DFT results

With TM, we obtain for V4WC4N (space group #166) an electronic density of states near the Fermi level (within about 0.2 eV) of 0.505 states/eV per atom.